Computed values

Formula, Symmetry, System, Theory, Result
BaSrTi2O6, Amm2, +3% equibiaxial strain in (001), GGA-PBE, longest distance from Ba to its first shell of neighbours 2.977 Å; strain normal to the (001) plane -1.353 %
Ba2LaNbO6, C2/m, -2% equibiaxial strain in (001), GGA-PBEsol, longest distance from Ba to its first shell of neighbours 2.768 Å; strain normal to the (001) plane 2.095 %
orthorhombic perovskite BaTiO3, -, -1% equibiaxial strain in (001), GGA-PBE, longest distance from Ba to its first shell of neighbours 3.067 Å; strain normal to the (001) plane 0.573 %
Ba2TiSnO6, Amm2, -1% [001] uniaxial strain, r²SCAN, longest distance from Ba to its first shell of neighbours 2.944 Å; mean transverse strain 0.184 %
BaCaMg4As4, P2/m, -1.6% biaxial strain in the (001) plane, GGA-PBEsol, longest distance from Ba to its first shell of neighbours 3.200 Å; strain normal to the (001) plane 0.991 %
BaCaTi2O6, Amm2, +2% equibiaxial strain in (001), GGA-PBE, longest distance from Ba to its first shell of neighbours 2.977 Å; strain normal to the (001) plane -1.145 %
BaPbSn2O6, Amm2, +3% equibiaxial strain in (001), GGA-PBE, longest distance from Ba to its first shell of neighbours 3.106 Å; strain normal to the (001) plane -1.787 %
Ba2ZrTiO6, Amm2, -, GGA-PBEsol, longest distance from Ba to its first shell of neighbours 3.073 Å
BaPbZr2O6, Pmm2, +1.5% equibiaxial strain in (010), GGA-PBE, longest distance from Ba to its first shell of neighbours 3.187 Å; strain normal to the (010) plane -0.920 %
Ba3Cd2Sb4, C2/m, -1% [010] uniaxial strain, GGA-PBE, longest distance from Ba to its first shell of neighbours 3.853 Å; mean transverse strain 0.347 %
Ba2SrTi3O9, Cmmm, +2% equibiaxial strain in (001), GGA-PBEsol, longest distance from Ba to its first shell of neighbours 2.885 Å; strain normal to the (001) plane -1.245 %
Ba4CaZr5O15, Cmmm, -2% uniaxial strain along [001], GGA-PBE, longest distance from Ba to its first shell of neighbours 3.113 Å; mean transverse strain 0.429 %
BaSrHfTiO6, Cm, +1% uniaxial strain along [001], r²SCAN, longest distance from Ba to its first shell of neighbours 2.949 Å; mean transverse strain -0.263 %
BaSrF2Cl2, Imma, -, GGA-PBE, longest distance from Ba to its first shell of neighbours 2.677 Å
BaSrCoNiO5, Pmmm, at 4 GPa, GGA-PBE, longest distance from Ba to its first shell of neighbours 2.768 Å; change in volume -3.152 %
yavapaiite-type BaMoP2O8, -, -2% [001] uniaxial strain, GGA-PBEsol, longest distance from Ba to its first shell of neighbours 3.158 Å; mean transverse strain 0.533 %